## TiMnAgS4 [No. 74], neutral interstitial manganese, 28-atom cell
DFT-PBEsol results
DOS near E_F (about ±0.4 eV): 0.514 states/eV per atom
spin polarization near E_F: -11.32 %
total spin magnetic moment of the cell: 3.752 Bohr magnetons
maximum local spin moment: 3.603 Bohr magnetons

## SnNi5As2 (0 0 1) [No. 71], 16.7 Å film
MS-PBEl results
workfunction: 4.91 eV